Simulation summary

| Formula | Symmetry | Method | Heat of formation [eV per atom] |
|---|---|---|---|
| Li3Sm3Te2O12 | Ia-3d | r2SCANh | -2.6 |
| Sr3Mg2CdZn3Sb6 | P2/m | DFT (r2SCAN) | -0.7 |
| GeSb4Te6I2 | C222_1 | DFT (r2SCAN) | -0.2 |
| ordered BeTe0.5Se0.5 | P-4m2 | DFT (r2SCAN) | -0.7 |
| La3Ga5O12 | C2 | hybrid DFT (HSE06) | -2.6 |
| Sr4BiO3 | R-3m | r2SCAN+rVV10 | -2.4 |
| Rb2KBi3O9 | P4/mmm | DFT (r2SCAN) | -1.2 |
| CaBiMgSbO6 | P2_1 | hybrid DFT (HSE06) | -2.0 |
| La6IrO12 | R-3 | DFT (r2SCAN) | -3.1 |
| Zn7Al2O14H14Br6F4 | P-1 | r2SCAN+rVV10 | -1.5 |
| Ti2MoC2N | R-3m | DFT (r2SCAN) | -1.1 |
| ScSbSe2S | I4/m | r2SCAN+rVV10 | -1.1 |